Calculated properties

wurtzite-stannite HgCu2SiS4, Sb_Cu defect, 1 out of 8
functional: PBEsol
calculated largest energy gap near the Fermi level: 0.459 eV
calculated E_LUMO − E_HOMO: 0.459 eV